{"compound": "tetragonal Lu₃PdNi₂", "space_group": "P4/mmm", "system": "under biaxial strain of -1% in the (100) plane", "method": "r²SCAN", "density of electronic states g(E) within roughly 0.2 eV on either side of the Fermi level [states/eV per atom]": 0.563, "E_strain [meV/atom]": 1.794, "⟨σ∥⟩ (tension positive) [GPa]": -1.714}
{"compound": "rhombohedral CuAuSn₆", "space_group": "R3̄", "method": "rSCAN", "density of electronic states g(E) within roughly 0.2 eV on either side of the Fermi level [states/eV per atom]": 0.434}
{"compound": "hexagonal Hf₄ZnGaN₂", "space_group": "P6̄m2", "system": "uniaxial strain ∥ [112̄0]: +2%", "method": "GGA-PBEsol", "density of electronic states g(E) within roughly 0.2 eV on either side of the Fermi level [states/eV per atom]": 0.305, "E_strain [meV/atom]": 4.169, "uniaxial stress (+ tensile, − compressive) [GPa]": 4.590}
{"compound": "trigonal Hg₂CdTe₃", "space_group": "P3̄m1", "system": "fixed Hg₂ZnTe₃ cell", "method": "GGA-PBEsol", "density of electronic states g(E) within roughly 0.2 eV on either side of the Fermi level [states/eV per atom]": 0.441}
{"compound": "monoclinic Ga₂Al₂NAs₃", "space_group": "Cm", "method": "r²SCAN+SOC", "density of electronic states g(E) within roughly 0.2 eV on either side of the Fermi level [states/eV per atom]": 0.012}
{"compound": "rhombohedral SrAlB₂O₆", "space_group": "R3̄", "system": "pressure: 6 GPa", "method": "r²SCAN+rVV10", "density of electronic states g(E) within roughly 0.2 eV on either side of the Fermi level [states/eV per atom]": 0.771}
{"compound": "MgInSnSb", "space_group": "P4mm", "system": "+0.75% uniaxial strain along [001]", "method": "r²SCAN", "remark": "doubtful", "density of electronic states g(E) within roughly 0.2 eV on either side of the Fermi level [states/eV per atom]": 0.360, "Fermi-surface average of vF [10⁵ m/s]": 10.07}
{"compound": "trigonal MoNb₂Se₃Te₃", "space_group": "P3m1", "method": "rev-vdW-DF2", "density of electronic states g(E) within roughly 0.2 eV on either side of the Fermi level [states/eV per atom]": 0.616}